r²SCAN+rVV10 predicts that MgHgSeS in R3m has a cell volume per atom of 25.7 Å3/atom.

r²SCAN+rVV10 gives ScGaSb<sub>2</sub> in P3m1 a formation energy of -0.60 eV atom⁻¹.

r²SCAN+U predicts that vanadium dioxide in F-43m (remark: not an altermagnet) has a current spin polarization along the optimal direction of 0.00 %, a largest altermagnetic splitting between spin-up and spin-down bands of 0.00 eV and a mean altermagnetic band splitting of 0.000 eV.

PBEsol+DMFT at 600 K with a fixed double counting predicts that CoNi in Pmma has a percentage of magnetic-ion-derived states at the poorer edge of the DMFT gap E<sub>g</sub>, reported as 0 if E<sub>g</sub> is zero or set by a wide band of 0.00 %.

r²SCAN+rVV10 predicts that NdMnAsTe in Pmmn has an incompressibility of 62 GPa.

r2SCAN gives TiMo<sub>6</sub>N<sub>2</sub>S<sub>6</sub> in R-3 a density ρ of 5.77 g/cm3, an energy above the convex hull of competing phases of 309 meV/atom, an E<sub>coh</sub> of 4.99 eV atom⁻¹ and a D(E<sub>F</sub>) of 0.51 per eV per atom.

r2SCAN predicts that GaZr<sub>2</sub>MoN<sub>5</sub> in I-4m2 has a formation energy of -0.97 eV atom⁻¹.

r²SCAN+rVV10 predicts that LaRuF7 in Pna21 has a calculated smallest direct gap of 0.65 eV.

r2SCAN gives V<sub>4</sub>MnFe<sub>3</sub> in P-4m2 a total magnetic moment per atom of 0.88 Bohr magnetons per atom.

r2SCAN gives LuNbO<sub>3</sub> in P1 a formation energy of -3.29 eV atom⁻¹.

r²SCAN+U predicts that MnHfN2 in P3m1 has a magnetization allowing for noncollinear spins of 0.00 T and a stabilization energy of the lowest collinear or noncollinear state relative to the ferromagnet of 233 meV per magnetic atom.

r²SCAN+rVV10 predicts that Mn3SiSe5 in P21 has a calculated band gap of 2.16 eV.

r2SCAN gives silver antimony sulfide in P4<sub>1</sub>22 an incompressibility of 45 GPa.

r2SCAN gives Os<sub>2</sub>HfSi in Fm-3m a cell volume per atom of 14.8 Å3/atom.

r2SCAN predicts that Ti<sub>2</sub>VN<sub>3</sub> in Immm has a cell volume per atom of 9.3 Å3/atom.

r²SCAN+U gives Zn<sub>3</sub>Mn<sub>5</sub>O<sub>8</sub> in P6<sub>3</sub>mc a density ρ of 4.87 g/cm3 and an energy above the convex hull of competing phases of 13 meV/atom.

r2SCAN predicts that Co2GeB in P-6m2 has a calculated band gap of 0.00 eV.

r²SCAN+U+rVV10 gives Bi<sub>2</sub>FeO<sub>5</sub> in Cmc2<sub>1</sub> a maximum local magnetic moment of 3.14 μB, a magnetic polarization J of 0.00 T and an E(lowest non-FM order) − E(FM) of -31 meV per magnetic atom.

r²SCAN+rVV10 predicts that TcClF<sub>3</sub> in P-42<sub>1</sub>m has a cell volume per atom of 15.5 Å3/atom.

r²SCAN+rVV10 gives Zn<sub>5</sub>CN<sub>2</sub> in P222<sub>1</sub> a density ρ of 5.61 g/cm3, an energy above the convex hull of competing phases of 56 meV/atom, an E<sub>coh</sub> of 3.24 eV atom⁻¹ and a D(E<sub>F</sub>) of 0.14 per eV per atom.

PET-MAD, harmonic, on a structure that the potential relaxed and DFT didn't predicts that Mg3Au2Al5 in C2/c has a frequency of the softest zone-centre optic mode with a machine-learning interatomic potential (negative when imaginary) of 53 cm-1, a highest zone-centre mode wavenumber from an ML force field neglecting LO/TO splitting of 372 cm-1, a MLIP-predicted frequency of the softest cell-doubling mode (negative for an unstable mode) of 37 cm-1, a most negative phonon frequency (MLIP, 0 if no imaginary modes) of 0 cm-1, a maximum phonon frequency (machine-learning potential) of 376 cm-1 and a mean phonon frequency ⟨ω⟩ (MLIP) of 211 cm-1.

r2SCAN predicts that Mn<sub>2</sub>Sn<sub>3</sub>Si<sub>4</sub> in I4/mmm has a maximum local magnetic moment of 0.99 μB, a magnetic polarization J of 0.00 T, a Fermi-level spin polarization magnitude of 0.00 % and an E(lowest non-FM order) − E(FM) of -105 meV per magnetic atom.

HSE06 gives AgCuSb2Te2S2 in Cmc21 a calculated band gap of 0.00 eV.

r2SCAN gives the (001) surface of MnCuBi in P4/nmm a surface energy γ of 0.28 J/m^2.